{"compound": "Pd2Au3Cu", "space_group": "C2/m", "system": "neutral Au-on-Cu antisite, 36-atom cell, from the pure elements", "method": "GGA-PBEsol", "formation energy E_f [eV]": 0.21}
{"compound": "triclinic Ti6Cr2C3N5", "space_group": "P1", "system": "neutral V_Ti center (site 1 of 6), relative to the pure elements, supercell of 32 atoms", "method": "MACE-MPA-0 (machine-learned potential)", "formation energy E_f [eV]": 5.13}